ordered In₀.₅Ga₀.₅As (space group P3m1, no. 156), +1.5% (112̄0) biaxial strain, out-of-plane dimension fixed by PBEsol → strain energy 4.766 meV atom⁻¹, avg. in-plane stress (+ = tension) 2.091 GPa